r²SCAN+rVV10 predicts that tritin tetroxide (Sn3O4) in #14 has a B/G ratio of 1.22, a vl of 3.78 km/s, a S-wave velocity VS of 2.37 km/s, a vm of 2.61 km/s, a T_Debye of 307 K and an amorphous limit of the lattice thermal conductivity of 0.74 W m⁻¹ K⁻¹.

r2SCAN predicts that Cd(SO2)2(AsF6)2 in #43 has a B/G ratio of 1.66, a vl of 2.88 km/s, a S-wave velocity VS of 1.66 km/s, a vm of 1.85 km/s, a T_Debye of 230 K and an amorphous limit of the lattice thermal conductivity of 0.60 W m⁻¹ K⁻¹.

r²SCAN+U gives Y2MoO5 in Pnma a B/G ratio of 1.81, a vl of 7.31 km/s, a S-wave velocity VS of 4.13 km/s, a vm of 4.59 km/s, a T_Debye of 608 K and an amorphous limit of the lattice thermal conductivity of 1.7 W m⁻¹ K⁻¹.

r2SCAN gives La3In2Ga3O12 in #230 a B/G ratio of 2.29, a vl of 6.08 km/s, a S-wave velocity VS of 3.19 km/s, a vm of 3.57 km/s, a T_Debye of 445 K and an amorphous limit of the lattice thermal conductivity of 1.2 W m⁻¹ K⁻¹.

r2SCAN predicts that Cu6GeSi in #123 (remark: metallic, and in good metals electrons carry most of the heat) has a B/G ratio of 2.65, a vl of 5.24 km/s, a S-wave velocity VS of 2.63 km/s, a vm of 2.95 km/s, a T_Debye of 383 K and an amorphous limit of the lattice thermal conductivity of 1.1 W m⁻¹ K⁻¹.

r2SCAN predicts that TiPd2Pt3 in #65 (remark: metallic, and in good metals electrons carry most of the heat) has a B/G ratio of 2.65, a vl of 4.71 km/s, a S-wave velocity VS of 2.36 km/s, a vm of 2.65 km/s, a T_Debye of 320 K and an amorphous limit of the lattice thermal conductivity of 0.86 W m⁻¹ K⁻¹.

r2SCAN gives Y2RuPt3Si4 in #115 (remark: metallic, and in good metals electrons carry most of the heat) a B/G ratio of 2.25, a vl of 5.37 km/s, a S-wave velocity VS of 2.84 km/s, a vm of 3.17 km/s, a T_Debye of 368 K and an amorphous limit of the lattice thermal conductivity of 0.93 W m⁻¹ K⁻¹.

r2SCAN predicts that Pt3AuB in #166 (remark: metallic, and in good metals electrons carry most of the heat) has a B/G ratio of 4.45, a vl of 3.92 km/s, a S-wave velocity VS of 1.63 km/s, a vm of 1.84 km/s, a T_Debye of 225 K and an amorphous limit of the lattice thermal conductivity of 0.67 W m⁻¹ K⁻¹.

r2SCAN gives NdCu2Ge2 in #139 (remark: metallic, and in good metals electrons carry most of the heat) a B/G ratio of 1.73, a vl of 4.89 km/s, a S-wave velocity VS of 2.79 km/s, a vm of 3.10 km/s, a T_Debye of 356 K and an amorphous limit of the lattice thermal conductivity of 0.87 W m⁻¹ K⁻¹.

r2SCAN predicts that LaMgZn2Si2 in #164 (remark: metallic, and in good metals electrons carry most of the heat) has a B/G ratio of 2.08, a vl of 5.02 km/s, a S-wave velocity VS of 2.72 km/s, a vm of 3.03 km/s, a T_Debye of 338 K and an amorphous limit of the lattice thermal conductivity of 0.81 W m⁻¹ K⁻¹.

r2SCAN gives LaLu3S6 in #11 a B/G ratio of 1.99, a vl of 4.60 km/s, a S-wave velocity VS of 2.53 km/s, a vm of 2.82 km/s, a T_Debye of 295 K and an amorphous limit of the lattice thermal conductivity of 0.67 W m⁻¹ K⁻¹.

r²SCAN+U gives BaCa2VF8 in P2/m a B/G ratio of 2.56, a vl of 5.09 km/s, a S-wave velocity VS of 2.58 km/s, a vm of 2.89 km/s, a T_Debye of 352 K and an amorphous limit of the lattice thermal conductivity of 0.96 W m⁻¹ K⁻¹.

r²SCAN+rVV10 predicts that C8H12N2O3 in #2 has a B/G ratio of 3.03, a vl of 3.73 km/s, a S-wave velocity VS of 1.79 km/s, a vm of 2.01 km/s, a T_Debye of 294 K and an amorphous limit of the lattice thermal conductivity of 0.98 W m⁻¹ K⁻¹.

r²SCAN+U predicts that AlVW2O8 in #13 has a B/G ratio of 2.20, a vl of 6.96 km/s, a S-wave velocity VS of 3.70 km/s, a vm of 4.14 km/s, a T_Debye of 564 K and an amorphous limit of the lattice thermal conductivity of 1.7 W m⁻¹ K⁻¹.

r2SCAN gives erbium disilicide (ErSi2) in #63 (remark: metallic, and in good metals electrons carry most of the heat) a B/G ratio of 1.54, a vl of 5.16 km/s, a S-wave velocity VS of 3.04 km/s, a vm of 3.37 km/s, a T_Debye of 373 K and an amorphous limit of the lattice thermal conductivity of 0.86 W m⁻¹ K⁻¹.

r2SCAN gives Ir5Zn2GaB2 in #127 (remark: metallic, and in good metals electrons carry most of the heat) a B/G ratio of 2.40, a vl of 5.07 km/s, a S-wave velocity VS of 2.62 km/s, a vm of 2.94 km/s, a T_Debye of 375 K and an amorphous limit of the lattice thermal conductivity of 1.1 W m⁻¹ K⁻¹.

r2SCAN predicts that Er5Au2Bi in I4/mcm (remark: metallic, and in good metals electrons carry most of the heat) has a B/G ratio of 2.52, a vl of 3.04 km/s, a S-wave velocity VS of 1.55 km/s, a vm of 1.74 km/s, a T_Debye of 174 K and an amorphous limit of the lattice thermal conductivity of 0.39 W m⁻¹ K⁻¹.

r2SCAN gives Ir5In2B4 in #8 (remark: metallic, and in good metals electrons carry most of the heat) a B/G ratio of 3.44, a vl of 4.60 km/s, a S-wave velocity VS of 2.10 km/s, a vm of 2.37 km/s, a T_Debye of 297 K and an amorphous limit of the lattice thermal conductivity of 0.87 W m⁻¹ K⁻¹.

r2SCAN predicts that MgZrZn4 in #191 (remark: metallic, and in good metals electrons carry most of the heat) has a B/G ratio of 1.53, a vl of 4.90 km/s, a S-wave velocity VS of 2.89 km/s, a vm of 3.20 km/s, a T_Debye of 373 K and an amorphous limit of the lattice thermal conductivity of 0.91 W m⁻¹ K⁻¹.

r2SCAN predicts that BiVS2 in P-1 (remark: metallic, and in good metals electrons carry most of the heat) has a B/G ratio of 3.17, a vl of 3.84 km/s, a S-wave velocity VS of 1.81 km/s, a vm of 2.04 km/s, a T_Debye of 217 K and an amorphous limit of the lattice thermal conductivity of 0.53 W m⁻¹ K⁻¹.

r²SCAN+rVV10 predicts that SbSe in C2/m (remark: metallic, and in good metals electrons carry most of the heat) has a B/G ratio of 2.22, a vl of 2.62 km/s, a S-wave velocity VS of 1.39 km/s, a vm of 1.55 km/s, a T_Debye of 149 K and an amorphous limit of the lattice thermal conductivity of 0.31 W m⁻¹ K⁻¹.

r2SCAN predicts that Ca8Ir2Cu in Cm (remark: metallic, and in good metals electrons carry most of the heat) has a B/G ratio of 2.22, a vl of 3.54 km/s, a S-wave velocity VS of 1.88 km/s, a vm of 2.10 km/s, a T_Debye of 202 K and an amorphous limit of the lattice thermal conductivity of 0.43 W m⁻¹ K⁻¹.

r2SCAN gives Sr10N5BrCl4 in R-3m a B/G ratio of 1.62, a vl of 4.80 km/s, a S-wave velocity VS of 2.79 km/s, a vm of 3.10 km/s, a T_Debye of 323 K and an amorphous limit of the lattice thermal conductivity of 0.71 W m⁻¹ K⁻¹.

r2SCAN predicts that Ca2HgPb in Fm-3m has a B/G ratio of 1.29, a vl of 3.31 km/s, a S-wave velocity VS of 2.04 km/s, a vm of 2.25 km/s, a T_Debye of 219 K and an amorphous limit of the lattice thermal conductivity of 0.44 W m⁻¹ K⁻¹.